Calculated properties

Q: What does B2GP-PLYP-D3(BJ)//ωB97X-D3(BJ) give for the electron-attachment-induced cleavage of vapor-phase SiClBrI into neutral SiClBr and the atomic iodine anion (remark: not checked against measurements)?
A: The thermochemical threshold energy at 0 K is -1.43 eV.